1. Ag2Zr(BO3)2 (space group #12): r2SCAN shifted to the HSE06 gap energy at which direct absorption first reaches 1 per micrometre 3.88 eV, computed E_onset − Eg 0.92 eV, energy at which direct absorption first reaches 10 per micrometre 5.46 eV, optical absorption coefficient for vertical transitions at a wavelength of 589 nm 0.00 per μm, maximum theoretical PV efficiency for a 0.5-micrometer-thick absorber (direct absorption only) 0.5 %
2. AgAu6Bi (space group #123): DFT-r2SCAN n(Ag 4d) per atom summed over filled states 9.9, band center ε_4d − EF of occupied Ag states -4.53 eV, n(Au 5d) per atom summed over filled states 9.8, band center ε_5d − EF of occupied Au states -4.25 eV, n(Bi 6s) per atom summed over filled states 2.0, band center ε_6s − EF of occupied Bi states -11.01 eV
3. C26H28CoN4O12 (space group #2): r2SCAN+rVV10 n(N 2p) per atom summed over filled states 3.3, nitrogen 2p band centre (filled states only, valence band top at zero) -6.02 eV, n(H 1s) per atom summed over filled states 0.6, hydrogen 1s band centre (filled states only, valence band top at zero) -7.17 eV, n(Co 3d) per atom summed over filled states 7.2, cobalt 3d band centre (filled states only, valence band top at zero) -1.75 eV
4. Ti5Rh6Ge (space group #10): DFT-r2SCAN average Bader charge of Ti 1.40 e, average Bader charge of Rh -1.19 e, average Bader charge of Ge 0.15 e
5. Y6Rh5Ga (space group #71): DFT-r2SCAN wavelength of the dip in reflectivity 520 nm, reflectance at the local minimum of the reflection spectrum 35 %
6. Ca2PtCuAl4 (space group Amm2): DFT-r2SCAN cell volume per atom 19.5 Å³/atom
7. SrScMg2 (space group #123): DFT-r2SCAN 400–700 nm absorption cross section per volume of a sphere in water in the small-particle limit 29 μm²/μm³, 700–1350 nm absorption cross section per volume of a sphere in water in the small-particle limit 8.7 μm²/μm³
8. C10H6CuN4O4 (space group #14): r2SCAN+rVV10 heat of formation -0.27 eV per atom